compound & space group & case & theory & result \\
\hline
YNbN$_{2}$ & R-3m, #166 & - & HSE06 & volume 12.1 Å³ per atom \\
Tl$_{2}$PbI$_{2}$Cl$_{2}$ & Cm, #8 & - & PBEsol & mean distance from I to its 4 nearest neighbours 3.311 Å; mean distance from Cl to its 4 nearest neighbours 3.093 Å \\
Ru2AgCu5 & P4/mmm & - & LDA (VWN) & density of states within about 0.2 eV of the Fermi level 0.576 states/eV per atom \\
TiV$_{2}$TaSi$_{4}$ & Pmm2, #25 & - & vdW-DF2 & density of states within about 0.2 eV of the Fermi level 0.602 states/eV per atom \\
LaIr$_{2}$B$_{2}$N & I4/mmm, #139 & - & SCAN+rVV10 & density of states within about 0.2 eV of the Fermi level 0.180 states/eV per atom \\
Mg$_{2}$Al & P6$_{3}$/mmc, #194 & - & r²SCAN+rVV10 & energy of formation 0.05 eV per atom \\
La$_{2}$W$_{4}$SiGe$_{3}$C$_{2}$ & I4mm, #107 & +0.8% strain applied along the [110] axis & PBEsol & density of states within about 0.4 eV of the Fermi level 0.454 states/eV per atom; energy relative to the unstrained cell 1.225 meV/atom; uniaxial stress, positive in tension 3.025 GPa \\
CaMgVI$_{6}$ & P312, #149 & -1% (0001) biaxial strain & r²SCAN+D3(BJ) & net moment 0.33 μB per atom \\
TlNaCu$_{2}$Se$_{2}$ & P-3m1, #164 & - & PBEsol & bulk modulus 46 GPa \\
HfV$_{2}$Al$_{3}$In & Fmm2, #42 & - & PBEsol & volume 16.2 Å³ per atom \\
SnPbZn2SeTe3 & Pm & - & SevenNet-l3i5 (machine-learned potential) & volume 31.8 Å³ per atom \\
dolomite-type BaB$_{2}$SnO$_{6}$ & - & -1.5% (0001) biaxial strain & r²SCAN+SOC & volume 12.8 Å³ per atom \\